Calculated properties

| Formula | Symmetry | Theory | Remark | Magnetic moment [μB/atom] |
|---|---|---|---|---|
| K₄Sr₂SnAs₄ | P6₃cm, No. 185 | r2SCAN+rVV10 | - | 0.00 |
| SbTeI (antimony telluroiodide) | C2/m, No. 12 | PBE | - | 0.00 |
| NaMnGe₂O₆ | C2/c, No. 15 | PBEsol | - | 0.00 |
| BaHgGeS₄ | Ama2, No. 40 | PBE | - | 0.00 |
| 1H-CaAlSi | - | PBE | - | 0.00 |
| CaBeH₄ | Cmcm, No. 63 | PBE0 | - | 0.00 |
| ScH₂ (scandium dihydride) | Cmce, No. 64 | PBE | - | 0.00 |
| CsSnSb | Imm2 | r2SCAN+rVV10 | - | 0.00 |
| IrSeI | Pnma, No. 62 | rev-vdW-DF2 | - | 0.00 |
| SrCaGa₂Al₂ | P6̄m2, No. 187 | r2SCAN | - | 0.00 |
| ZnBe₂N₂ | P6₃mc, No. 186 | r2SCANh | - | 0.00 |
| OsCl₄ (osmium tetrachloride) | Cmmm, No. 65 | r2SCAN | - | 0.00 |
| Fe₅Ir₃ | Im3̄m, No. 229 | r2SCAN | - | 2.30 |
| CsKSr₂Cl₆ | Immm, No. 71 | r2SCAN+rVV10 | - | 0.00 |
| Sr2MnFeO6 | Fm-3m | r2SCAN+U | - | 0.76 |
| Cs₃Pd₂P₄ | Amm2, No. 38 | r2SCAN | - | 0.00 |
| CdMnSe₂ | I4̄2d, No. 122 | r2SCAN+rVV10 | - | 0.00 |
| DyPtCuGe₂ | I4̄m2, No. 119 | PBE | 4f moments left out | 0.00 |
| NaOH (sodium hydroxide) | Pbcm, No. 57 | r2SCAN+rVV10 | - | 0.00 |
| Fe₇TiO₁₂ | C2/m, No. 12 | r2SCAN+U | - | 0.70 |
| K₂Ge₄Se₄S₅ | P1, No. 1 | r2SCAN | - | 0.00 |
| PbYbS₂ | R3̄m, No. 166 | r2SCAN | - | 0.00 |
| Na₂Mn₃O₆ | C2/m, No. 12 | r2SCAN+U | the magnetic order is undecided | 0.00 |
| LiMn2C2 | I4/mmm | r2SCAN | the magnetic order is undecided | 0.63 |